Calculated properties

1. Li3ClI2(1 0 0) surface (space group #44), slab thickness = 4.3 Å: HSE06 calculated E_g^dir 5.878 eV
2. InGa3Se3S (space group #6): LDA calculated E_g^dir 0.636 eV
3. Sr2AlGeAs (space group P21/m): GW (G0W0 from r²SCAN) calculated E_g^dir 0.930 eV
4. PH4Br (space group P4/nmm), sheet, 3 layers: HSE06+D3 calculated E_g^dir 4.632 eV
5. Si3C (space group P-6m2), (11-20) surface, 6.8 Å film: PBEsol calculated E_g^dir 0.483 eV
6. Tl4ZrSe4 (space group #12): TM calculated E_g^dir 0.902 eV
7. KCaBr3 (space group R-3), (10-11) surface, 12.5 Å film: PBEsol calculated E_g^dir 4.182 eV
8. CoTeI (space group #11), 2D sheet, 2-layer-thick film: LDA (VWN) calculated E_g^dir 0.591 eV